Calculated properties

Formula & Space group & Theory & Volume per atom [A^3/atom] \\
\hline
Pd-Cu compound Pd2Cu3 & No. 83 & DFT (r2SCAN) & 13 \\
ordered W0.5Mo0.5Te2 & No. 187 & HSE06+D3 & 24 \\
InGeSe & No. 164 & HSE06+D3 & 26 \\
Na9RhSi6O18 & No. 146 & r2SCAN+rVV10 & 11 \\